Calculated properties

When V_Ge near the interface of SiO2 on a strain-relaxed Si0.25Ge0.75(001) substrate (6.1 Å deep in Si0.25Ge0.75 from interface 2, site coordinated by 3 Ge and 1 Si) is calculated with TASK (remark: one site in one model; a nearby site is lower; a lower state of another sort isn't counted; the same calculation in HSE06 missed its lab check), the transition level above valence band of Si0.25Ge0.75 (-1/-2) is 0.53 eV.